First-principles data

(112̄0) InGaPSb surface (#156), 6.3 Å slab; PBEsol; ionization energy 4.9 eV
tricesium hexafluoroaluminate (Cs₃AlF₆) (#225), O(F), 1/24 substitution; SevenNet-0 (machine-learned potential); substitution energy E_sub 4.0 eV